Calculated properties

Crystal & Symmetry & Theory & Enthalpy of formation [eV/atom] \\
\hline
Ca$_{20}$Ge$_9$Si$_3$O$_{44}$ & P1 & r2SCAN meta-GGA & -2.87 \\
Mn$_5$Pt$_6$Cu & Immm & r2SCAN meta-GGA & -0.68 \\
Fr$_2$TmAgCl$_6$ & Fm-3m & r²SCAN+rVV10 & -2.22 \\
SrAg$_2$MnCl$_6$ & R-3 & r²SCAN+U+rVV10 & -1.54 \\
NaAg$_2$AsS$_4$ & I-42m & r2SCAN meta-GGA & -0.41 \\
CaIn2Bi2 & Cmcm & r²SCAN+rVV10 & -0.34 \\
Rb$_3$Pm$_3$ZrS$_8$ & R-3m & r²SCAN+rVV10 & -2.07 \\
V$_2$W$_5$Mo & Pbam & r2SCAN meta-GGA & -0.09 \\
Ti$_6$Ir$_5$Cu & Immm & r2SCAN meta-GGA & -0.81 \\
Pr$_2$Fe$_2$Si$_2$C & C2/m & r2SCAN meta-GGA & -0.51 \\
MgVP$_2$O$_7$ & C2 & r²SCAN+U & -2.66 \\
Li$_2$Ti$_2$RhIrGa$_2$ & P-4m2 & r2SCAN meta-GGA & -0.68 \\